Simulation summary

| Compound | System | Method | Remark | lg(r_net / s⁻¹) per site, competing pathways excluded, T = 150 °C | lg(r_net / s⁻¹) per site, competing pathways excluded, T = 250 °C | lg(r_net / s⁻¹) per site, competing pathways excluded, T = 350 °C | lg(r_net / s⁻¹) per site, competing pathways excluded, T = 450 °C |
|---|---|---|---|---|---|---|---|
| (101)-oriented α-cristobalite SiO2 with single ≡Si–OH groups at a surface concentration of 4.9 nm⁻² | reaction BuSH → SBu* + H* (by S-H scission, opening one of the surface's Si-O bonds; BuSH = butanethiol), at a gas pressure of 10 Pa, in a 1.63 nm² simulation cell | transition-state theory on r2SCAN+rVV10 | this method missed its lab check on sticking probabilities; the product can fall back, so it assumes a further step that takes 1 s; with estimated vibrations | -26.7 | -24.4 | -22.8 | -21.7 |